diamond (C), oxygen-vacancy complex (OC–VC), minimum-energy configuration at every charge state
functional: r2SCAN
(0/+1) defect level above the top of the valence band: 1.28 eV
dε(+1/0)/dP, referenced to the VBM: -2 meV/GPa
pressure derivative of the (+1/0) level depth below the conduction-band minimum: 7 meV/GPa

hydroxylated monoclinic HfO2(-111), with 2.3 terminal OH and 2.3 bridging OH per nm², band of the Hf-O stretch of OH bonded to Hf (one mode per cell) at the reacting site before the step O-H* + TaCl5 → O-TaCl4* + HCl, 1.3 nm² cell
functional: PBEsol
bond length averaged over the stretching bonds: 2.049 angstrom

rutile MgF2 in P42/mnm, interstitial Ag
functional: DD-RSH-CAM
remark: a lower state may be missing; less sure for a partly filled d or f shell; the host's gap may be too wide; the guest may have taken a host atom's site; this method missed its lab check
(+1/+2) defect level above the top of the valence band: 5.22 eV
(+1/+2) defect level below the bottom of the conduction band: 8.99 eV
(−1/+1) defect level above the top of the valence band: 11.09 eV
(−1/+1) defect level below the bottom of the conduction band: 3.13 eV

amorphous Ga-Zn oxide (Ga:Zn = 2:1), Ga atom (with a share of the trapped electrons; neighbours O at 1.91, 1.94, 1.96 and 2.05 Å; nearest metal Zn at 2.59 Å; 1.55 Å from the defect) at an O vacancy (charge 0; the missing O was bonded to 2 Ga and 1 Zn; nearest metals Zn at 1.5 Å, Ga at 1.6 Å, Ga at 1.8 Å, Ga at 3.1 Å and Ga at 3.3 Å)
functional: HSE06 ΔSCF on r2SCAN geometries
remark: not checked against measurements; a learned potential made the glass
Ga 2p BE shift vs. mean Ga BE of the defect-free film: -0.48 eV

the aqueous oxidation of the In-As bond of In(OH)2(H2O)-AsH2 (a cluster model of InAs) by H2O2, 2 further explicit waters, etchant at 1 mol/L, multistep oxidation
functional: PBE0-D3(BJ)/SMD//B3LYP-D4
remark: this method missed its lab check; includes the metal's uptake of water; the metal may hold too few waters
Gibbs energy change ΔG for forming the prereaction complex from the separated reactants at 25 °C: -20.1 kJ/mol
free energy of TS1 (In–O formation with H transfer) relative to the isolated reactants at 25 °C: 22.2 kJ/mol
Gibbs free energy of the intermediate (bond intact, new non-water ligand on the metal) relative to the separated reactants at 25 °C: -8.9 kJ/mol
G(TS2) − G(separated reactants) at 25 °C (TS2: As–O formation, In–As and O–O cleavage, H transfer): 100.3 kJ/mol
product-complex free energy at 25 °C, referenced to the free reactants: -256.6 kJ/mol

MgO in Fm-3m, Tc on Mg's site, charge +1, spin 1, about D4h symmetry, nucleus: O with 6 Mg at 2.07 to 2.12 Å, 4.69 Å from the atom with the most spin, mean of 16 alike
functional: HSE06
¹⁷O HFC principal value A_ii (lowest in magnitude): -0.06 MHz
¹⁷O principal hyperfine coupling constant (middle by magnitude): -0.07 MHz
¹⁷O HFC principal value A_ii (greatest in magnitude): -0.52 MHz
core-polarization contribution to the ¹⁷O isotropic hyperfine coupling constant: 0.04 MHz

anatase (O₂Ti), cobalt on the titanium site (CoTi), -1 charge state, spin-2, near-Cs symmetry
functional: r2SCAN on HSE06 geometries
spin population summed over all Co atoms: 3.07 electrons
spin population summed over all O atoms: 0.83 electrons
spin population summed over all Ti atoms: 0.10 electrons

Cl diffusion along the Σ11 symmetric tilt grain boundary of fcc Ag with boundary plane (113) and tilt axis [11̄0]
functional: r2SCAN
remark: this method missed its lab check
activation energy for diffusion along [11̄0] (including any defect formation energy): 0.91 eV
activation energy for diffusion along [332̄] (including any defect formation energy): 1.19 eV
change in diffusion activation energy from bulk to boundary (direction of lowest activation energy): -0.24 eV
minimum Q_gb plus segregation energy, relative to lattice diffusion: -0.44 eV

Ge(110), with one H on each top Ge atom, etch step (*Ge)(*GeH)Ge(OH)2 + H2O(g) → (*GeH)Ge(OH)3 + *GeH (H2O breaking the Ge-Ge back bond; once the site has reacted with 1 H2O), 1.36 nm² cell
functional: r2SCAN+rVV10
remark: its k-points omit Γ, so the gap may be too wide
calculated thin-slab bandgap (before the etch step, surface states included): 2.03 eV
calculated post-reaction thin-slab bandgap (products adsorbed, surface states included): 2.09 eV

Mo in No. 229, complex formed by two interstitial nitrogen atoms, 108-atom host supercell
functional: r2SCAN
N–N distance in the lowest-energy configuration found: 2.83 angstrom

wurtzite AlN in P63mc, B on Al's site next to Ca on Al's site, charge 0, spin 1/2, about Cs symmetry, nucleus: B with 3 N at 1.44 to 1.54 Å, part of the defect, 2.84 Å from the atom with the most spin
functional: HSE06
remark: in a test radical the isotropic part was over 25% off the all-electron value
principal ¹¹B hyperfine coupling constant of smallest magnitude: -0.09 MHz
principal ¹¹B hyperfine coupling constant with the second-largest absolute value: -0.26 MHz
largest-magnitude principal value of A(¹¹B): 1.57 MHz
core-polarization contribution to the ¹¹B isotropic hyperfine coupling constant: 0.82 MHz

zinc-blende GaAs in F-43m, Ga on As's site next to N on As's site, charge +1, spin 1/2, about C1 symmetry, nucleus: As with 4 Ga at 2.44 to 2.47 Å, 4.16 Å from the atom with the most spin
functional: PBEsol on HSE06 geometries
remark: the isotropic part lacks core polarization; in a test radical the isotropic part was over 25% off the all-electron value
isotropic part of the ⁷⁵As hyperfine interaction: 15.9 MHz
⁷⁵As dipolar hyperfine coupling A_dip (A∥ = A_iso + 2A_dip): 17.2 MHz

amorphous In-Ga-Zn oxide (In:Ga:Zn = 10:1:1), In atom (bonded to 5 O; 3.69 Å from the defect) at interstitial H (charge -1; as H on metal; nearest metals Zn at 1.9 Å, Ga at 2.0 Å, In at 2.1 Å, In at 3.1 Å and In at 3.1 Å)
functional: r2SCAN
remark: such values missed their lab check, which had only other elements; a learned potential made the glass; usually not the lowest form at this charge
QCC C_Q for In-115: 148 MHz
quadrupolar asymmetry parameter η_Q: 0.76

Si₀.₅Ge₀.₅(100), with OH on each dimer's Si and H on its Ge, on alternate sides of the row, band of the O-H stretch of weakly hydrogen-bonded OH bonded to Si (2 modes per cell) at the reacting site after the step O-H* + SiMe3(NMe2) → O-SiMe3* + HNMe2, in-plane cell area of 1.2 nm²
functional: rev-vdW-DF2
remark: not checked against measurements; one random arrangement of the alloy; the product may have lower forms
IR intensity per cell with the field normal to the surface: 34 km/mol

non-crystalline Ga-Zn oxide of metal composition Ga:Zn = 1:1, O atom (bonded to 2 Ga and 1 Zn; 3.13 Å from the defect) at interstitial H (charge -1; as H on metal; nearest metals Zn at 1.6 Å, Zn at 1.7 Å, Ga at 2.8 Å, Ga at 3.3 Å and Zn at 3.4 Å)
functional: LAK on r2SCAN geometries
remark: such values missed their lab check; a learned potential made the glass; usually not the lowest form at this charge; includes a lasting rearrangement of the glass
electric quadrupole coupling constant C_Q of the O-17 nucleus: 4.69 MHz

antipolar orthorhombic (Pbca) ZrO2 with Be on 3.12% of the cation sites and compensating vacancies on 1.56% of the O sites, clamped to the polar phase's (001) plane at +2% biaxial strain, in its own lowest orientation, one quasi-random Zr31BeO63 cell
functional: r2SCAN+rVV10
effective coordination number of Be: 3.0
mean interatomic distance from Be to its bonded neighbors: 1.564 angstrom
effective coordination number of Zr: 6.7
mean interatomic distance from Zr to its bonded neighbors: 2.157 angstrom
effective coordination number of O: 3.2
mean interatomic distance from O to its bonded neighbors: 2.125 angstrom